Calculated properties

PbSn2HgTe4 (Cmmm)
functional: PET-MAD-S 1.6 (machine-learned potential)
volume: 32.1 Å³ per atom

RuCo4Ni (Amm2)
functional: SevenNet-l3i5 (machine-learned potential)
volume: 11.2 Å³ per atom